First-principles data

r2SCAN predicts that monoclinic N6Sr3UZr2 (No. 12) has a mean atoms-in-molecules (AIM) basin volume for Sr of 16.7 Å³, a mean atoms-in-molecules (AIM) basin volume for U of 16.2 Å³, a mean atoms-in-molecules (AIM) basin volume for Zr of 11.8 Å³ and a mean atoms-in-molecules (AIM) basin volume for N of 15.1 Å³.
r2SCAN predicts that Ca3MgCu2 (C2/m) has a mean atoms-in-molecules (AIM) basin volume for Ca of 23.2 Å³, a mean atoms-in-molecules (AIM) basin volume for Mg of 21.5 Å³ and a mean atoms-in-molecules (AIM) basin volume for Cu of 38.9 Å³.
r2SCAN gives orthorhombic Ba3In11 (No. 71) a mean atoms-in-molecules (AIM) basin volume for Ba of 29.0 Å³ and a mean atoms-in-molecules (AIM) basin volume for In of 30.4 Å³.
r2SCAN+rVV10 gives monoclinic NaO3PbY (No. 11) a mean atoms-in-molecules (AIM) basin volume for Na of 9.2 Å³, a mean atoms-in-molecules (AIM) basin volume for Pb of 22.8 Å³, a mean atoms-in-molecules (AIM) basin volume for Y of 12.5 Å³ and a mean atoms-in-molecules (AIM) basin volume for O of 16.5 Å³.